Computed values

When the initial uptake of tricarbonyl(trimethylenemethane)ruthenium after the inhibitor (dimethylamino)trimethylsilane (100 Pa; a full layer wherever it stays) on bare Ru(0001) versus hydroxylated monoclinic ZrO2(-111), with 4.5 bridging OH per nm² (precursor at 10 Pa) is calculated with transition-state theory on rev-vdW-DF2//r²SCAN+rVV10 (no better than guessing on published processes) (remark: this method missed its lab check on sticking probabilities; first steps on ideal surfaces, not a film's selectivity; this approach missed its lab check on selectivity; uptake on Ru(0001) is rough), the log10 of the uptake selectivity for Ru(0001) over ZrO2 (ratio of rates) at 150 °C is 32.6.